DFT results

Crystal	Space group	Method	Remark	Result
Sr₂MgTeO₆	C2/m	r2SCAN meta-GGA	-	effective mass of electrons along the crystallographic b axis 0.43 m_e; conduction-band effective mass 5° off the bc-plane normal 0.47 m_e; m_e* (5° from [001]) 0.48 m_e
Fe5Al3B2	P4/mbm	r2SCAN meta-GGA	-	enthalpy of formation -0.16 eV per atom
Ca₂HfSnN₄	P2/m	r2SCAN meta-GGA	-	calculated min. direct gap 1.74 eV; calculated SOC-corrected band gap 1.55 eV
RbU(BO₃)₂	R-3	r²SCAN+U	-	magnetization M 0.00 Bohr magnetons per atom
CaAcOs2N4	I4/mmm	r2SCAN meta-GGA	-	calculated SOC-corrected band gap 0.00 eV
CaLa₃C	P2₁/c	r2SCAN meta-GGA	-	V_zz at the Ca nucleus -0.86 ×10²¹ V/m²; asymmetry parameter of the electric field gradient at Ca 0.30; Ca quadrupolar coupling magnitude 0.849 MHz; max. NQR freq. (Ca) 0.180 MHz; V_zz at the C nucleus -0.94 ×10²¹ V/m²; asymmetry parameter of the electric field gradient at C 0.92
Rb₃CuTe₂	R-3c	r²SCAN with spin–orbit coupling	-	VB spin splitting 0.00 meV; α (VB spin splitting) 0.00 eV Å; SOC-induced conduction-band spin splitting 0.00 meV; spin-splitting parameter α of the conduction band 0.00 eV Å
Tb3Ag3Ga8	Immm	r2SCAN meta-GGA	-	real dielectric function ε_1(633 nm) 1.1; ε_2 at 633 nm 34
Sc3Zr2N4	C2/m	r2SCAN meta-GGA	-	enthalpy of formation -1.86 eV per atom
NiNb₃Se₆	P6₃22	r2SCAN meta-GGA	metallic, and in good metals electrons carry most of the heat	B/G 1.41; longitudinal sound velocity 4.66 km s⁻¹; transverse elastic wave velocity v_t 2.81 km s⁻¹; average sound speed v_avg 3.11 km s⁻¹; Θ_D 341 K; κ_L,min 0.78 W m⁻¹ K⁻¹
Ca₆Ag₃N	P2₁/c	r2SCAN meta-GGA	-	DOS at E_F 0.46 per eV per atom
PbCo₃(CO₃)₄	R32	r²SCAN+U	-	shortest C–O distance 1.28 Å; shortest Co–O distance 2.04 Å; shortest Pb–O distance 2.51 Å
C₂₈H₂₀N₄O₁₀	P-1	r²SCAN+rVV10	-	density-of-states mass of conduction electrons 9.8 m_e; effective density of states in the conduction band at 300 K 7.8e+20 per cm³; ΔE to next CB 0.95 eV; hole mass 20 m_e; density of states effective mass of holes 14 m_e; 300 K effective density of valence-band states N_V 1.3e+21 per cm³
NaCu₂NbS₄	Ama2	r²SCAN shifted to the HSE06 gap	-	calculated absorption onset relative to the band gap 0.26 eV; energy at which direct absorption first reaches 10 per micrometre 3.20 eV; absorption coefficient at 589 nm from direct transitions 0.00 per μm; ideal solar cell efficiency for a 0.5 μm thick absorber with direct absorption only 5.3 %
La₂TiRh₄Si₃	P-4m2	r2SCAN meta-GGA	-	shortest Rh–Si distance 2.42 Å; shortest Ti–Rh distance 2.52 Å; shortest La–Rh distance 3.17 Å
MnTaS₄	P2/m	r²SCAN+rVV10	-	C46 1.6 GPa
Li₂PbMnI₆	R3	r²SCAN+U+rVV10	-	magnetization M 0.00 Bohr magnetons per atom
LiNiZnGa	F-43m	r2SCAN meta-GGA	-	lightness in the CIE L*a*b* color space 74; CIELAB a* 7; b* value 0.00; CIE 1976 a,b chroma 7
CaGaIrO₆	P-31c	r2SCAN meta-GGA	-	Ga quadrupolar coupling magnitude 7.80 MHz; max. NQR freq. (Ga) 4.12 MHz; V_zz at the O nucleus 6.04 ×10²¹ V/m²; asymmetry parameter of the electric field gradient at O 0.27; O quadrupolar coupling magnitude 3.74 MHz; max. NQR freq. (O) 1.11 MHz
MgCu₂Ag	Pmmn	r2SCAN meta-GGA	-	ρλ figure of merit along the worst transport axis 10.9 ×10⁻¹⁶ Ω m²
BaY₂Ge₃O₁₀	P2₁/m	r2SCAN meta-GGA	-	effective electron mass at 4° to the a direction 0.45 m_e; effective mass of electrons along the crystallographic b axis 0.48 m_e; electron effective mass at 4° from the normal to the ab plane 0.51 m_e
Sc₂Mg₂CuAuZn₂	P-4m2	r2SCAN meta-GGA	-	bulk modulus B_0 85 GPa
Al₂SeSBr₂	Cm	r²SCAN+rVV10	-	enthalpy of formation -1.18 eV per atom
Hf₂Pt₂In	P4/mbm	r2SCAN meta-GGA	-	plasma energy ħω_p 4.43 eV; rms band velocity at the Fermi level 6.00 ×10⁵ m/s; product of resistivity and mean free path 16.1 ×10⁻¹⁶ Ω m²; ω_p,min 2.83 eV; maximum plasma frequency 6.55 eV; ρ_0λ along the best axis 8.02 ×10⁻¹⁶ Ω m²